DFT results

An O atom (bonded to 4 In at 2.11 to 2.33 Å) in amorphous In-Ga-Zn oxide (In:Ga:Zn = 2:3:1) (defect-free, quenched sample 7) was studied in HSE06 on r²SCAN geometries (remark: such values missed their lab check; a learned potential made the glass), where its C_Q(¹⁷O) equals -1.72 MHz. Within DD-PBE0 on HSE06 geometries, mercury on the silicon site in 4H-carborundum (P6₃mc) (4H polytype, charge +1, spin 3/2, on the hexagonal site of Si, about C3v symmetry, nucleus: Si with 4 C at 1.86 to 1.88 Å, 1.86 Å from the atom with the most spin, mean of 3 alike, the higher in isotropic coupling's size of 2 such) (remark: the isotropic part lacks core polarization) is found to have a ²⁹Si isotropic hyperfine coupling constant of 5.62 MHz and an anisotropic ²⁹Si hyperfine constant b (A∥ = a + 2b) of -0.37 MHz. monoclinic (P21/c) ZrO2 with Si on 3.12% of the cation sites and Ce on 3.12% of the cation sites (stress-free, one quasi-random Zr30SiCeO64 cell) was studied in DFT (LDA) (remark: not checked against measurements), where its orientationally averaged ε_∞ equals 5.28. Within rev-vdW-DF2, the band of the Si-N stretch of N bonded to two C and Si (mixed with the N-C stretch of CH3 bonded to N; one mode per cell) at the reacting site after the step Hf(NEtMe)4 → Hf(NEtMe)3* + NEtMe* on bare Si(100), with buckled dimers (p(2×2)) (1.2 nm² cell) (remark: not checked against measurements; the product may have lower forms) is found to have an IR band intensity per simulation cell (electric field along the surface normal) of 2.8 km/mol. Sn–O bond cleavage in Sn(CH₃)₂(OH)-OSn(OH)₂CH₃ (tin-oxo photoresist cluster model) by H₃PO₄ in aqueous solution (3 extra explicit H2O, [etchant] = 1 M, incoming ligand coordinates to the metal first) was studied in r²SCAN-D4/SMD//B3LYP-D4 (remark: this method missed its lab check; rough, as its top isn't a saddle; the metal has fewer neighbors than in many solids, so may react far more easily than its film; the metal may hold too few waters; ωB97M-V's barriers on metals are below measured ones; forms with a further bridge, which can be much lower, were left out), where its largest free energy barrier at 25 °C measured from the reactants or any preceding minimum equals 27.4 kJ/mol and its lg(k/s⁻¹) per bond from Eyring theory at 25 °C and c(etchant) = 1 mol/L equals 8.0. Within DD-r²SCAN, a defect pair of carbon on the aluminum site and chlorine on the oxygen site in corundum (aluminum(III) oxide) (ground-state structure at each charge state q) (remark: the supercell may bias an open shell's anisotropy; not checked against measurements) is found to have a P_min (q = +1, E_F at VBM), lowest principal value of the elastic dipole tensor P_ij (P > 0 for expansion) of 8.5 eV, an intermediate principal value of the elastic dipole tensor (positive = expansive) for charge state +1, Fermi level at the VBM of 21.4 eV and a largest principal value of the elastic dipole tensor in charge state +1 with the Fermi level at the VBM (positive for lattice expansion) of 23.4 eV. the reaction Ni(tmeda)Cl2* → NiCl2* + tmeda* on Ni/Si-terminated NiSi(111) precovered with 5.2 CH3 per nm² (1.54 nm² cell, tmeda: tetramethylethylenediamine) was studied in harmonic transition-state theory on optB88-vdW//rev-vdW-DF2 (remark: the same calculation in rev-vdW-DF2 missed its lab check on clean surfaces' barriers; DFT didn't follow the whole path; may be too fast, as any rise to the separated fragments isn't counted), where its log10 of the rate constant of the forward reaction in s⁻¹ at 200 °C equals 3.4, its log10 of the rate constant of the forward reaction in s⁻¹ at 300 °C equals 5.1, its log10 of the rate constant of the forward reaction in s⁻¹ at 400 °C equals 6.2 and its log10 of the unblocked reaction probability per gas-surface encounter at 300 °C (no blocking by the layer) equals -5.5. Within DFT (r2SCAN), zirconium diffusion along the Σ11 (113)[11̄0] symmetric tilt grain boundary in face-centered cubic aluminum (remark: this method missed its lab check) is found to have a migration energy of the Zr–vacancy pair on Al sites along [11̄0] of 0.91 eV and a migration energy of the Zr–vacancy pair on Al sites along [332̄] of 1.39 eV.